First-principles data

According to DFT (r2SCAN), orthorhombic MgSiP2 (magnesium silicon phosphide) (Pna21) has a NLO coefficient d_powder of 20.2 pm/V, a largest second-harmonic generation d coefficient for all-parallel polarisations of 31.3 pm/V and a Miller coefficient of 0.068 pm/V. At the DFT (r2SCAN) level, orthorhombic Rb2TeSe2 (Cmc21) shows a NLO coefficient d_powder of 324 pm/V, a largest second-harmonic generation d coefficient for all-parallel polarisations of 540 pm/V and a Miller coefficient of 2.064 pm/V. At the DFT (r2SCAN) level, rhombohedral BiSc3B4O12 (R32) shows a NLO coefficient d_powder of 3.38 pm/V, a largest second-harmonic generation d coefficient for all-parallel polarisations of 4.90 pm/V and a Miller coefficient of 0.149 pm/V. At the DFT (r2SCAN) level, orthorhombic PtF4 (platinum tetrafluoride) (Fdd2) shows a NLO coefficient d_powder of 13.1 pm/V, a largest second-harmonic generation d coefficient for all-parallel polarisations of 16.9 pm/V and a Miller coefficient of 0.735 pm/V.